Crystal, Space group, Theory, Effective mass of electrons [m0]
RbHg2InTe4, I222, LDA, 0.25